Q: What does GAM give for the (100) surface of CdZn2Te3 [Cmc21] (6.6 Å film)?
A: The ionization potential is 5.48 eV.

Task: estimate the HSE06+D3 result for a nanosheet of ZrTeSe₄ [C2/m, No. 12] (2 ML).
Answer: ionization potential 5.84 eV

Q: What does HSE06 hybrid DFT give for a CsNaPH(11-20) slab [P3m1, No. 156] (d_slab = 10.2 Å)?
A: The ionization potential is 3.19 eV.

Task: estimate the DFT-LDA result for a nanosheet of Pb₂CdI₆ [P-31m, No. 162] (2 ML).
Answer: ionization potential 6.47 eV

Task: estimate the DFT-LDA result for a ZrNH(110) slab [F-43m, No. 216] (d_slab = 8.8 Å).
Answer: ionization potential 4.70 eV

Q: What does r2SCAN meta-GGA give for the (001) surface of CdSnGe2O6 [C2/c] (7.9 Å film)?
A: The ionization potential is 5.47 eV.

Q: What does HSEsol give for a nanosheet of Sr₂ZnO₂I₂?
A: The ionization potential is 6.19 eV.

Task: estimate the r2SCAN meta-GGA result for a sheet of GaTe [R-3m] (3 layers).
Answer: ionization potential 4.95 eV
As measured, GaTe (C2/m) has an ionisation energy of 4.95 eV.

Q: What does HSE12s+SOC give for the (100) surface of Ba2GaSnAs [P21/m] (7.5 Å film)?
A: The ionization potential is 3.07 eV.

Task: estimate the HSE12s result for an In₂ZrF₆(010) slab [C2/m, No. 12] (d_slab = 15.5 Å).
Answer: ionization potential 7.07 eV

Q: What does r²SCAN+D3(BJ) give for a sheet of InGaSe3 [Cmc21] (2 layers)?
A: The ionization potential is 6.45 eV.

Task: estimate the HSE06 hybrid DFT result for the (11-20) surface of KCuTe [P-6m2] (6.6 Å film).
Answer: ionization potential 4.66 eV

Task: estimate the HSE06 hybrid DFT result for a BiGaTeO₆(11-20) slab [P312, No. 149] (d_slab = 5.2 Å).
Answer: ionization potential 8.13 eV

Q: What does DFT (PBEsol) give for a BaMg₂O₃(100) slab [Immm, No. 71] (d_slab = 5.3 Å)?
A: The ionization potential is 4.04 eV.

Q: What does HSE03 give for a nanosheet of BiSb₂GaTe₆ [Cm, No. 8] (2 ML)?
A: The ionization potential is 5.01 eV.

Q: What does vdW-DF2 give for the (010) surface of SnSiGe2 [Pmc21] (7.1 Å film, hydrogen-capped)?
A: The ionization potential is 4.63 eV.